| Formula | Symmetry | System | Method | Result |
|---|---|---|---|---|
| Y4AuGa3 | Pmm2 | - | DFT (r2SCAN) | worst-axis resistivity scaling figure of merit ρ0 × λ 63.0 ×10⁻¹⁶ Ω m² |
| Ni2IrGa3 | P4/mmm | - | DFT (r2SCAN) | NN Ni–Ga separation 2.49 angstrom; NN Ir–Ga separation 2.62 angstrom |
| CH6N2 | P21/c | - | r2SCAN+rVV10 | formation energy -0.11 eV atom⁻¹ |
| BaCo2Si2 | I4/mmm | - | DFT (r2SCAN) | elastic constant C11 173 GPa; elastic constant C12 53.0 GPa; elastic constant C13 50.6 GPa; elastic constant C33 87.2 GPa; elastic constant C44 57.7 GPa; elastic constant C66 72.5 GPa |
| SrNi2Sn2O7 | I4/mmm | - | r2SCAN+U | me* 0.31 m0 |
| Th2NbB6C3 | P6/mmm | - | DFT (r2SCAN) | zz component of the Th electric-field-gradient tensor in its principal axis system -0.40 ×10²¹ V/m²; asymmetry parameter of the electric field gradient at Th 0.00; absolute value of the nuclear quadrupole coupling constant of thorium 30.4 MHz; frequency of the uppermost Th NQR line 9.11 MHz; zz component of the Nb electric-field-gradient tensor in its principal axis system 6.11 ×10²¹ V/m²; asymmetry parameter of the electric field gradient at Nb 0.00 |
| Rb2MgCrF6 | I4/mmm | - | r2SCAN+U | site-resolved magnetic moment (Cr) 3.15 μ_B |
| Cs2KUBr6 | Fm-3m | - | r2SCAN+U | magnetization 0.081 T |
| Y2ScInN | P4/mmm | - | DFT (r2SCAN) | unscreened Drude plasma frequency ħω_p 3.01 eV; lowest of the three principal unscreened plasma energies 2.95 eV; first (lowest) plasmon energy 0.65 eV; interband threshold energy Eib 0.86 eV; transparency window width above the plasmon energy 0.21 eV; solar absorptance of an opaque sample 52 % |
| La4SnPSe2 | P2/m | 119Sn Mössbauer spectrum | r2SCAN+rVV10 | Sn isomer shift relative to CaSnO3 or SnO2 2.02 mm/s; electric quadrupole splitting at the tin nucleus 0.08 mm/s; zz component of the Sn electric-field-gradient tensor in its principal axis system -1.00 ×10²¹ V/m²; asymmetry parameter of the electric field gradient at Sn 0.29 |
| BaNi(PO4)2 | C2/m | - | r2SCAN+U | formation energy -2.28 eV atom⁻¹ |
| Li2AgPuCl6 | R3 | - | DFT (r2SCAN) | site-resolved magnetic moment (Pu) 4.71 μ_B |
| Ti3Pd5 | Ibam | - | DFT (r2SCAN) | cell volume per atom 15.2 Å3/atom |
| Nb5Mn4Fe | P4/mmm | - | DFT (r2SCAN) | average Bader charge of Nb 0.74 e; average Bader charge of Mn -0.73 e; average Bader charge of Fe -0.77 e |
| RaHgO2 | R-3m | - | r2SCAN + SOC | spin splitting of the valence band 0.00 meV; valence-band spin-splitting coefficient α 0.00 eV Å; conduction-band spin splitting 0.00 meV; conduction-band spin-splitting coefficient α 0.00 eV Å |
| C14H18Cl2N2PdS2 | P21/c | - | r2SCAN+rVV10 | N 2p orbital occupancy per atom 3.9; occupied N 2p band center relative to the valence band maximum -7.05 eV; H 1s orbital occupancy per atom 0.6; occupied H 1s band center relative to the valence band maximum -6.43 eV; Pd 4d orbital occupancy per atom 8.8; occupied Pd 4d band center relative to the valence band maximum -2.09 eV |